DFT results

* cubic Pd4AlGa3 intermetallic [Im-3m]: DFT-LDA (remark: doubtful: it includes the strain energy of another functional's geometry) energy of mixing from PdAl and PdGa in the Pm-3m structure 6.546 meV/atom
* tetragonal Pd2AlGa intermetallic [P4/mmm]: RPA@r2SCAN energy of mixing from PdAl and PdGa in the Pm-3m structure -1.694 meV/atom